Calculated properties

Si–O bond cleavage in the low-k organosilicate cluster model Si(CH3)3–OSiH3 by HF2⁻ with NH4⁺ in aqueous solution, 3 further explicit waters, etchant at 1 mol/L, its parts already together, direct path with no adduct / PBE0-D3(BJ)/SMD//B3LYP-D4 (remark: this method missed its lab check) / Gibbs free energy barrier at 25 °C (largest rise from the reactants or any preceding minimum) 84.8 kJ mol⁻¹ / log10 of the Eyring rate constant per bond (s⁻¹) at 25 °C and 1 M preassociated etchant -2.1
the aqueous cleavage of the Si-O bond of Si(OH)3-OSO2OH (a cluster model of SiO2 in sulfuric acid) by OH⁻, 3 further explicit waters, etchant at 1 mol/L, associative path / ωB97M-V/SMD//B3LYP-D4 (remark: this method missed its lab check) / Gibbs free energy barrier at 25 °C (largest rise from the reactants or any preceding minimum) 39.8 kJ mol⁻¹ / base-10 logarithm of the per-bond Eyring rate in s⁻¹ at 25 °C and an etchant concentration of 1 mol L⁻¹ 5.8